La2TiO5 in Pnma, neutral O vacancy, site 4c at 0.26 0.25 0.38, O-rich | DFT (r2SCAN) | E_form 5.84 eV